Simulation summary

Crystal; Symmetry; Case; Theory; Remark; Energy of substitution [eV]
LiAg7; Fm-3m, cubic; Cu incorporated on the Ag sublattice (Cu_Ag) (next to 12 Ag), sublattice concentration 1/28; PET-OMAD-S (machine-learned potential); -; 0.27
Na2MoO4; I41/amd; F substituting for O, 1 in 16; LAK; doubtful: it includes the strain energy of another functional's geometry; 0.44